Calculated properties

* m-HfO2, point defect S_{O}, on O bonded to 3 Hf at 2.08 Å on average, magnetization 0 μB per cell at charge +4 and 1 μB per cell at charge +3, not the lowest-energy form at charge +3: HISS (remark: it has rearranged away from the named sites; the same atoms are lower as another defect; a lower electronic state was found; one charge is never the lowest (negative U); the host also self-traps holes; such values missed their lab check) E_abs for hole photoemission to the valence band from q = +4 (vertical) 4.69 eV